First-principles data

- low-density a-InGaZnO$_{4}$ model with ρ = 5.24 g·cm⁻³, O atom (bonded to 2 In and 2 Zn; 3.05 Å from the defect) at an O vacancy with one H 2.8 Å away (charge -1; as H on metal; the missing O was bonded to 2 Ga and 2 Zn; the metals nearest to the vacant site are Ga at 1.5 Å, Ga at 1.6 Å, Zn at 2.5 Å, Zn at 2.8 Å and Ga at 3.6 Å): r2SCAN meta-GGA (remark: such values missed their lab check; a learned potential made the glass; metals trap two of the electrons, and in HSE06 such forms are almost never as stable as charge +1) C_Q(¹⁷O) 6.27 MHz, asymmetry η$_{Q}$ of the quadrupole coupling tensor 0.35